Simulation summary

Cl₃₁NaRe₈Se₈Te₈ (P1, No. 1) | HSE06+D3 | net moment 0.00 μB/atom
AsBi₁₂O₂₀ (I23, No. 197) | r²SCAN+rVV10 | energy of formation -1.36 eV/atom
Co₃Fe₄Ir (Im-3m, No. 229) | DFT (r2SCAN) | volume 12.2 Å³/atom
fergusonite lanthanum niobate | DFT (r2SCAN) | energy of formation -3.42 eV/atom
AgBi₁₆O₅₆Zr₁₅ (P1, No. 1) | DFT (r2SCAN) (remark: the magnetic order is undecided) | net moment 0.01 μB/atom
Lu4GeC2 (R-3m) | r²SCAN+D4 (remark: the magnetic order is undecided) | largest atomic moment 0.02 μB | magnetisation 0.04 T | size of the spin polarisation at Fermi level 12 %
La₂O₄Sr (Fd-3m, No. 227), calcium atom occupying a lanthanum lattice site | derived from HSE06, and from the study of a defect (r²SCAN, against HSE06's band edges, with one trapped carrier's self-interaction removed) | distance of the dopant's acceptor level from the nearer band edge 0.99 eV
Ga₅SbSe₁₆Zn₆ (P-4, No. 81) | r²SCAN+rVV10 | net moment 0.00 μB/atom